- pair of neutral B and Sn atoms in vacuum, lowest electronic state found, spin-unrestricted: scalar-relativistic r2SCAN total spin squared ⟨S²⟩ at an interatomic distance of 0.9 Å 0.76, total spin squared ⟨S²⟩ at an interatomic distance of 1 Å 0.76, total spin squared ⟨S²⟩ at an interatomic distance of 1.1 Å 0.76, total spin squared ⟨S²⟩ at an interatomic distance of 1.2 Å 0.76, total spin squared ⟨S²⟩ at an interatomic distance of 1.3 Å 0.76, total spin squared ⟨S²⟩ at an interatomic distance of 1.4 Å 0.76
- pair of neutral H and Te atoms in vacuum, lowest electronic state found, spin-unrestricted: scalar-relativistic r2SCAN total spin squared ⟨S²⟩ at an interatomic distance of 0.6 Å 0.76, total spin squared ⟨S²⟩ at an interatomic distance of 0.7 Å 0.76, total spin squared ⟨S²⟩ at an interatomic distance of 0.8 Å 0.76, total spin squared ⟨S²⟩ at an interatomic distance of 0.9 Å 0.76, total spin squared ⟨S²⟩ at an interatomic distance of 1 Å 0.76, total spin squared ⟨S²⟩ at an interatomic distance of 1.1 Å 0.76